{"compound": "amorphous indium gallium zinc oxide with an atomic ratio of In:Ga:Zn = 1:4:1", "system": "Ga atom (neighbours O at 1.78, 1.84 and 1.95 Å; nearest metal Zn at 2.56 Å; 1.5 Å from the defect) with the most spin in its sphere at an O vacancy with one H 3.7 Å away (charge 0; as H on metal; the missing O was bonded to 3 Ga; the metals nearest to the vacant site are Ga at 1.5 Å, Zn at 2.1 Å, Ga at 2.6 Å, Ga at 3.1 Å and In at 4.0 Å)", "method": "HSE06 on r2SCAN geometries", "remark": "not checked against measurements; a learned potential made the glass; this method's Ga and In couplings were 30 to 70% too small in two measured radicals; the isotropic part lacks core polarization; this form is never the stable one in HSE06", "isotropic ⁶⁹Ga hyperfine interaction A_iso [MHz]": 1280, "⁶⁹Ga principal HFCC (smallest in magnitude) [MHz]": 1203, "⁶⁹Ga hyperfine principal value (intermediate in magnitude) [MHz]": 1210, "largest-magnitude ⁶⁹Ga A-tensor principal component [MHz]": 1428}
{"compound": "amorphous gallium zinc oxide with an atomic Ga:Zn ratio of 2:1", "system": "metal with the most spin at an O vacancy holding one H (charge 0; with one electron trapped on metals)", "method": "r2SCAN", "remark": "not checked against measurements; a learned potential made the glass; this method's Ga and In couplings were 30 to 70% too small in two measured radicals; the isotropic part lacks core polarization; such forms are almost never the stable ones; some sites may ionize in a larger cell; some sites aren't minima in HSE06", "isotropic ⁶⁹Ga hyperfine coupling, mean over 25 sites where that is Ga [MHz]": 2529, "lowest isotropic hyperfine constant a_iso for ⁶⁹Ga of 25 sites where that is Ga [MHz]": 1029, "isotropic ⁶⁹Ga hyperfine coupling, highest of 25 sites where that is Ga [MHz]": 4060, "1σ of the isotropic ⁶⁹Ga HFC over 25 sites where that metal is Ga [MHz]": 891}
{"compound": "a-InGaZnO₄ obtained at a quenching rate of 270 K ps⁻¹", "system": "Ga atom (neighbours O at 1.86, 1.87, 1.88 and 1.89 Å; nearest metal Ga at 3.10 Å; 4.35 Å from the defect) at an O vacancy with one H 3.7 Å away (charge 0; as H on metal; the missing O was bonded to 2 In and 1 Ga; the metals nearest to the vacant site are In at 2.0 Å, Zn at 2.2 Å, Zn at 2.6 Å, Zn at 2.7 Å and Ga at 2.9 Å)", "method": "r2SCAN", "remark": "not checked against measurements; a learned potential made the glass; it may ionize in a larger cell; this method's Ga and In couplings were 30 to 70% too small in two measured radicals; the isotropic part lacks core polarization", "isotropic ⁶⁹Ga hyperfine interaction A_iso [MHz]": 49.0, "⁶⁹Ga principal HFCC (smallest in magnitude) [MHz]": 47.8, "⁶⁹Ga hyperfine principal value (intermediate in magnitude) [MHz]": 48.1, "largest-magnitude ⁶⁹Ga A-tensor principal component [MHz]": 51.2}
{"compound": "amorphous indium gallium oxide with an atomic In:Ga ratio of 1:2", "system": "Ga atom (neighbours O at 1.87, 1.94, 1.99, 2.02 and 2.07 Å; nearest metal Ga at 2.86 Å; 1.95 Å from the defect) at an O vacancy with one H 2.5 Å away (charge 0; as H on metal; the missing O was bonded to 1 In and 3 Ga; the metals nearest to the vacant site are Ga at 1.8 Å, Ga at 2.0 Å, Ga at 2.3 Å, In at 2.6 Å and Ga at 3.2 Å)", "method": "r2SCAN", "remark": "not checked against measurements; a learned potential made the glass; this method's Ga and In couplings were 30 to 70% too small in two measured radicals; the isotropic part lacks core polarization; this form is never the stable one in HSE06", "isotropic ⁶⁹Ga hyperfine interaction A_iso [MHz]": 221, "⁶⁹Ga principal HFCC (smallest in magnitude) [MHz]": 206, "⁶⁹Ga hyperfine principal value (intermediate in magnitude) [MHz]": 206, "largest-magnitude ⁶⁹Ga A-tensor principal component [MHz]": 250}
{"compound": "amorphous gallium zinc oxide with an atomic Ga:Zn ratio of 5:1", "system": "Ga atom (neighbours O at 1.87, 1.89 and 1.92 Å; H at 1.81 Å; nearest metal Ga at 2.62 Å; 1.58 Å from the defect) at an O vacancy holding one H (charge 0; as H on metal; the missing O was bonded to 2 Ga and 1 Zn; nearest metals Ga at 1.6 Å, Ga at 1.9 Å, Zn at 2.3 Å, Ga at 3.0 Å and Ga at 3.3 Å)", "method": "LAK on r2SCAN geometries", "remark": "not checked against measurements; a learned potential made the glass; the isotropic part lacks core polarization; this form is never the stable one in HSE06", "isotropic ⁶⁹Ga hyperfine interaction A_iso [MHz]": 506, "⁶⁹Ga principal HFCC (smallest in magnitude) [MHz]": 460, "⁶⁹Ga hyperfine principal value (intermediate in magnitude) [MHz]": 471, "largest-magnitude ⁶⁹Ga A-tensor principal component [MHz]": 585}
{"compound": "amorphous gallium zinc oxide with an atomic Ga:Zn ratio of 1:1", "system": "Ga atom (neighbours O at 1.81, 1.89 and 1.89 Å; H at 1.83 Å; nearest metal Ga at 2.54 Å; 1.55 Å from the defect) at an O vacancy holding one H (charge 0; as H on metal; the missing O was bonded to 3 Ga; nearest metals Ga at 1.6 Å, Ga at 2.0 Å, Ga at 2.1 Å, Zn at 3.2 Å and Zn at 3.3 Å)", "method": "r2SCAN", "remark": "not checked against measurements; a learned potential made the glass; it may ionize in a larger cell; this method's Ga and In couplings were 30 to 70% too small in two measured radicals; the isotropic part lacks core polarization; this form is never the stable one in HSE06", "isotropic ⁶⁹Ga hyperfine interaction A_iso [MHz]": 827, "⁶⁹Ga principal HFCC (smallest in magnitude) [MHz]": 782, "⁶⁹Ga hyperfine principal value (intermediate in magnitude) [MHz]": 790, "largest-magnitude ⁶⁹Ga A-tensor principal component [MHz]": 909}
{"compound": "amorphous In-Ga-Zn oxide (In:Ga:Zn = 2:1:1)", "system": "Ga atom (neighbours O at 1.81, 1.84 and 1.92 Å; H at 1.57 Å; nearest metal Zn at 3.03 Å; 1.57 Å from the defect) at an O vacancy with one H 2.4 Å away (charge 0; as H on metal; the missing O was bonded to 1 In and 2 Ga; the metals nearest to the vacant site are In at 1.8 Å, In at 2.4 Å, Ga at 2.6 Å, Zn at 3.0 Å and Ga at 3.5 Å)", "method": "HSE06 on r2SCAN geometries", "remark": "not checked against measurements; a learned potential made the glass; this method's Ga and In couplings were 30 to 70% too small in two measured radicals; the isotropic part lacks core polarization; this form is never the stable one in HSE06", "isotropic ⁶⁹Ga hyperfine interaction A_iso [MHz]": 31.8, "⁶⁹Ga principal HFCC (smallest in magnitude) [MHz]": 27.5, "⁶⁹Ga hyperfine principal value (intermediate in magnitude) [MHz]": 28.1, "largest-magnitude ⁶⁹Ga A-tensor principal component [MHz]": 39.9}
{"compound": "amorphous indium gallium zinc oxide with an atomic ratio of In:Ga:Zn = 1:3:6", "system": "Ga atom (neighbours O at 1.82, 1.89 and 1.93 Å; nearest metal Zn at 2.72 Å; 2.33 Å from the defect) with the most spin in its sphere at an O vacancy holding one H (charge 0; as H on metal; the missing O was bonded to 1 In, 2 Ga and 1 Zn; nearest metals Zn at 1.7 Å, Ga at 1.9 Å, Ga at 2.3 Å, In at 2.7 Å and Ga at 3.2 Å)", "method": "r2SCAN", "remark": "not checked against measurements; a learned potential made the glass; it may ionize in a larger cell; this method's Ga and In couplings were 30 to 70% too small in two measured radicals; the isotropic part lacks core polarization; this form is never the stable one in HSE06", "isotropic ⁶⁹Ga hyperfine interaction A_iso [MHz]": 2093, "⁶⁹Ga principal HFCC (smallest in magnitude) [MHz]": 2034, "⁶⁹Ga hyperfine principal value (intermediate in magnitude) [MHz]": 2040, "largest-magnitude ⁶⁹Ga A-tensor principal component [MHz]": 2204}